Simulation summary

Cu replacing Pd in In4Pd3Pt (space group R3) (site fraction 1/12) was studied in r²SCAN+rVV10 (remark: doubtful), where its density of states within about 0.4 eV of the Fermi level equals 0.213 states/eV per atom.
GeSi4Sn (space group I-4m2) was studied in HSE06, where its formation energy equals 0.09 eV/atom.